Computed values

compound & symmetry & system & method & result \\
\hline
potassium lanthanum zirconium oxide (KLaZr$_2$O$_6$) & Pmma & ε$_{biax}$ = +1.5% in the (001) plane & DFT-PBE & longest O bond length in the first coordination shell 2.379 Å; strain perpendicular to the (001) plane -1.032 % \\
lanthanum lutetium aluminum oxide (La$_2$LuAlO$_6$) & C2/m & [010] axis strained uniaxially by -1.2% & DFT-r2SCAN & longest O bond length in the first coordination shell 2.384 Å; mean ε$_{trans}$ 0.331 % \\
Li$_4$ZrS$_3$O & Cmc2$_1$ & [100] axis strained uniaxially by +0.8% & DFT-PBE & longest O bond length in the first coordination shell 2.129 Å; mean ε$_{trans}$ -0.201 % \\
alpha-CdSO4 & Pmn21 & -1.5% uniaxial strain along [001] & DFT-PBE & longest O bond length in the first coordination shell 1.505 Å; mean ε$_{trans}$ 0.321 % \\
titanium tungsten oxide (TiWO$_5$) & Amm2 & - & DFT-PBE & longest O bond length in the first coordination shell 2.030 Å \\
WTi2VO8 & C2/m & +0.5% biaxial strain in the (010) plane & DFT-PBE & longest O bond length in the first coordination shell 2.041 Å; strain perpendicular to the (010) plane -0.329 % \\
hafnium niobium titanium oxide (HfNbTi$_2$O$_8$) & Cmm2 & [100] axis strained uniaxially by -1% & DFT-PBEsol & longest O bond length in the first coordination shell 2.067 Å; mean ε$_{trans}$ 0.165 % \\
CsGaOSe & Pmm2 & - & DFT-PBEsol & longest O bond length in the first coordination shell 1.955 Å \\